Simulation summary

diamond cubic silicon in No. 227, Rh substitutional (Rh_Si), charge 0, spin 1/2, about C3v symmetry, nucleus: Rh with 4 Si at 2.30 to 2.34 Å, part of the defect, 2.34 Å from the atom with the most spin / HSE06 (remark: transition-metal guests' couplings missed their lab check; sensitive to the k-mesh; the orbital term is left out, and may be large) / isotropic ¹⁰³Rh hyperfine coupling a -0.58 MHz / axial ¹⁰³Rh hyperfine coupling b (A∥ = a + 2b) -18.4 MHz
gaseous VMe4, name: tetramethylvanadium / ωB97X-D3(BJ) / Hirshfeld charge on the V atom 0.46 e / Hirshfeld charge on each methyl ligand -0.11 e / Hirshfeld spin population on the V atom 1.01 / Hirshfeld spin population on each methyl ligand 0
the gas-phase dissociative electron attachment e⁻ + SnBrI3 → SnI3⁻ + Br / ωB97M-V//ωB97X-D3(BJ) (remark: not checked against measurements) / thermochemical threshold energy at 0 K -1.10 eV
the gas-phase dissociation C2F5Br⁺ → CF3CFBr + F⁺, parent molecule: bromopentafluoroethane / ωB97M-V//ωB97X-D3(BJ) (remark: not checked against measurements) / dissociation energy at 0 K 11.16 eV
amorphous Ga2O3, O atom (bonded to 3 Ga at 1.87 to 1.91 Å) (the higher in coupling of 2 such), defect-free, quenched sample 4 / HSE06 on r2SCAN geometries (remark: such values missed their lab check; a learned potential made the glass) / quadrupole coupling C_Q of ¹⁷O 6.07 MHz
amorphous InGaZnO4 of low density (4.75 g/cm³), O atom (neighbours Zn at 1.98 Å (which has 4 O), Zn at 1.98 Å (4 O), In at 2.05 Å (4 O); 2.66 Å from the defect) at interstitial H (charge -1; as H on metal; nearest metals Ga at 1.6 Å, In at 2.3 Å, Zn at 2.7 Å, Ga at 3.0 Å and Ga at 3.0 Å) / HSE06 on r2SCAN geometries (remark: such values missed their lab check; a learned potential made the glass; usually not the lowest form at this charge; includes a lasting rearrangement of the glass) / quadrupole coupling C_Q of ¹⁷O 4.11 MHz / field-gradient asymmetry η 0.61
dissociative electron attachment to gas-phase RuHCl₃ yielding RuHCl₂⁻ + Cl / PBE0-D3(BJ)//ωB97X-D3(BJ) (remark: not checked against measurements; a ground state's spin is unsure) / thermochemical threshold energy at 0 K -0.01 eV
lithium–cadmium neutral-atom pair in isolation, lowest state found, E_int/Vnn, with Vnn the nuclear repulsion energy / scalar-relativistic r2SCAN (remark: not checked against measurements) / screening function (0.35 Å apart) 0.143 / screening function (0.4 Å apart) 0.115 / screening function (0.45 Å apart) 0.0941 / screening function (0.5 Å apart) 0.0779 / screening function (0.6 Å apart) 0.0555 / screening function (0.7 Å apart) 0.0405
In-Ga-Zn oxide (amorphous, 4:2:3 metal atomic ratio), In atom (with a share of the trapped electrons; neighbours O at 2.11, 2.11 and 2.23 Å; nearest metal In at 2.80 Å; 2.76 Å from the defect) at interstitial H (charge -1; as a hydroxyl; nearest metals In at 2.6 Å, In at 2.7 Å, In at 2.8 Å, In at 2.8 Å and Zn at 3.1 Å) / r2SCAN ΔSCF (remark: not checked against measurements; a learned potential made the glass; it may ionize in a larger cell; metals trap two of the electrons, and in HSE06 such forms are almost never as stable as charge +1; includes a lasting rearrangement of the glass; without the cell's charged background, about 0.2 eV higher per unit of positive charge) / core-level In 3d binding-energy shift (relative to its element's mean in the defect-free film) -0.38 eV
free monolayer of h-BN, one impact of a neutral 75 eV Ar atom, incident along the normal, aimed at a point 0.1 Å from the highest B atom, on a line that passes 0.10 Å from B at the top and 1.38 Å from N at the top, slab at 0 K, at the moment of the greatest force on the projectile / r2SCAN molecular dynamics (remark: one trajectory, not a mean) / force on the projectile 97.0 eV/Å / distance from the projectile to the nearest B atom 1.14 Å / depth of the projectile (below the host's highest atom, negative above it) -0.92 Å / kinetic energy of the projectile 32.21 eV
α-cristobalite SiO₂(101) with a single-silanol density of 4.9 nm⁻², band of the antisymmetric C-H stretch of CH3 bonded to N (the 3rd highest in wavenumber of 3 such; 2 modes per cell) at the reacting site after the step O-H* + Mo(NtBu)2(NMe2)2 → O-Mo(NtBu)2(NMe2)* + HNMe2, 1.6 nm² per periodic cell / PBEsol (remark: not checked against measurements; the product may have lower forms) / infrared intensity (per cell, field normal to the surface) 17 km/mol
chlorinated monoclinic HfO2(-111), with 9.2 Cl per nm², reaction Hf(hfac)2* + 2 Cl* → Hf vacancy + HfCl2(hfac)2(g) at a top Hf atom (originally bonded to 4 O and 3 Cl), 1.31 nm² cell / ωB97M-V//r2SCAN+rVV10 (remark: not checked against measurements; includes the strain of a crowded layer; may include a rearrangement of the surface) / desorption energy of the etch product 2.24 eV
amorphous HfO2 between TiN(001) electrodes with 5.2 more O per nm², Ti on Hf's site (2.6 Å into the amorphous HfO2 from the electrode's outer plane; nearest its centre are Ti at 0.0 Å, O at 1.8 Å and O at 2.0 Å) in a stack / PBEsol on r2SCAN geometries (remark: atoms' shifts narrowly missed their lab check; one small model of the interface; the stack has a lower, rebuilt form) / initial-state O 1s binding-energy shift caused by the defect (one atom 1.8 Å from the defect's centre) 0.42 eV / initial-state O 1s binding-energy shift caused by the defect (mean over 2 atoms 2.0 Å from the defect's centre, the lower in value of 2 sorts there) 0.12 eV / initial-state O 1s binding-energy shift caused by the defect (one atom 2.0 Å from the defect's centre, the higher in value of 2 sorts there) 0.23 eV / initial-state O 1s binding-energy shift caused by the defect (one atom 2.1 Å from the defect's centre) 0.06 eV / initial-state O 1s binding-energy shift caused by the defect (one atom 2.4 Å from the defect's centre) -0.04 eV / initial-state N 1s binding-energy shift caused by the defect (one atom 2.7 Å from the defect's centre) -0.04 eV
β-Si3N4(0001) with 6.0 F and 6.0 NH per nm², C atom (in C4H10AlO; bonded to H, O and 2 C) of reacted AlMe2(OiPr) (split into C4H10AlFO (with F from the slab, on F) and CH3 (on Si)), surface coverage 0.67 nm⁻² / HSE06 ΔSCF on r2SCAN+rVV10 geometries (remark: its lab check passed, but had no case like this; other products may be lower) / core-level C 1s binding energy (from the vacuum level of the adsorbate-free surface, calibrated to one measured line) 291.33 eV
Al(CH3)3 on Ge(110) with every top-layer Ge atom capped by one H, adsorbed without dissociation, 0.74/nm² / r2SCAN+rVV10 (remark: not checked against measurements) / adsorption energy (against half a free Al2Me6 molecule) 0.08 eV
Si(001)-(2×1) with spectator H adatoms and a single As atom in the closest equivalent top-layer site without a direct bond to the reaction site, reaction Cl* + H* → HCl(g) (recombinative desorption) at neighbouring atoms of two dimers in one row (Si-Cl and Si-H), bare As (no H), cell area 2.36 nm² / rev-vdW-DF2//r2SCAN+rVV10 (remark: r2SCAN+rVV10 missed its lab check on barriers) / activation barrier 2.74 eV / reverse barrier (from the adsorbed products) -0.09 eV / overall barrier (largest rise from any state to a later one, desorption included) 3.09 eV